Computed values

rev-vdW-DF2 gives an isolated sheet of Ge2BiSb3Te8 in #6 (1L) an electron effective mass m* of 0.09 mₑ. WC gives the (100) surface of β-Ga2O3 in #12 (film thickness 18.2 Å) an ionization energy of 7.25 eV. PBE predicts that the (0001) surface of corundum-type In2O3 in #167 (film thickness 9.8 Å) has an ionization energy of 6.42 eV. As measured, In2O3 (Ia-3) has an ionisation energy of 8.15 eV. r²SCAN predicts that the (101) surface of SrFe2As2 in #139 (film thickness 11.3 Å) (remark: doubtful) has a work function of 4.36 eV.